Calculated properties

DFT-HSE06 gives a Cu interstitial defect adjacent to a Si-on-Hf substitution in baddeleyite-type HfO2 (charge 0, spin 1/2, about C1 symmetry, nucleus: O with 3 Hf at 2.04 to 2.21 Å and 1 Cu at 2.22 Å, 2.22 Å from the atom with the most spin) a ¹⁷O hyperfine coupling (A_xx + A_yy + A_zz)/3 of -28.8 MHz, an anisotropic part b of the ¹⁷O hyperfine interaction (A∥ = a_iso + 2b) of -4.22 MHz, a ¹⁷O quadrupole coupling constant of -0.50 MHz, an electric field gradient asymmetry parameter of 0.64, an atomic spin population (Voronoi partitioning) of 0.030 electrons and a N_s↑ − N_s↓ in the atom's PAW sphere of 0.003 electrons.